HSE06 run on MgHg3Se4 (P-43m), (210) slab, Hg (out of MgHg) termination above a half layer of Se, a half layer of Hg and 2 Se, from the bulk band edges finished: ionization potential = 5.9 eV
HSE06 run on Ba2FeSbS5 (Pnma), (011) slab, BaS termination above SbS2, from the bulk band edges finished: ionization potential = 5.0 eV
HSE06 run on CH3CoNa3O7P2 (P21/m), (001) slab, 2 Na termination above O, from the bulk band edges finished: ionization potential = 3.9 eV
HSE06 run on C5H10ErNO8 (P21), (10-2) slab, H (out of HO) termination above H, O (out of 3 O), H2N (out of H4NO), a half layer of C, CH, H, H (out of CHO), O (out of HO2), HO (out of HO2), CO (out of CHO), a half layer of C, H2O (out of H4NO), 2 O (out of 3 O), Er, C, O (out of HO) and HO, from the bulk band edges (remark: 4f levels left out) finished: ionization potential = 7.5 eV
HSE06 run on Zn2SiO5 (Imm2), (100) slab, 2 Zn termination above 2 O, from the bulk band edges finished: ionization potential = 7.8 eV
r2SCAN run on GdCuO2 (R-3m), (11-20) surface, ending in GdCuO2 over GdCuO2, from the bulk band edges finished: ionization potential = 4.2 eV
r2SCAN run on Sr3Cu2Fe2O5S2 (I4/mmm), (001) slab, a half layer of Cu termination above S, from the bulk band edges finished: ionization potential = 5.0 eV
r2SCAN run on half-Heusler DyPtSb, (100) slab, a half layer of Pt termination above DySb, from the bulk band edges (remark: 4f levels left out) finished: ionization potential = 3.9 eV
HSE06 run on CuPt-ordered In2AsP, (11-20) slab, In2AsP termination above In2AsP, from the bulk band edges finished: ionization potential = 5.3 eV
r2SCAN+rVV10 run on RbMgCl3 (P63/mmc), (10-11) slab, RbCl2 (out of RbCl3) termination above RbCl, from the bulk band edges finished: ionization potential = 6.9 eV
r2SCAN+rVV10 run on CsBi2Br7 (P-1), (001) slab, Br termination above Br and Bi, from the bulk band edges finished: ionization potential = 6.9 eV
HSE06 run on Y(SeO3)F (P21/m), (001) surface, ending in O over Se, from the bulk band edges finished: ionization potential = 7.6 eV
HSE06 run on Ba2ZnSe3 (Pnma), (101) slab, Ba termination above 2 Se and Se, from the bulk band edges finished: ionization potential = 3.9 eV
HSE06 run on BeCdSi2P4 (I-4), (110) slab, CdSiP2 termination above P, from the bulk band edges finished: ionization potential = 5.7 eV
r2SCAN run on SrTa2O6 (Pnma), (100) surface, ending in 2 O over Sr, from the bulk band edges finished: ionization potential = 6.9 eV
r2SCAN run on Sr3MoN4 (C2/c), (001) slab, Sr termination above N, from the bulk band edges finished: ionization potential = 3.1 eV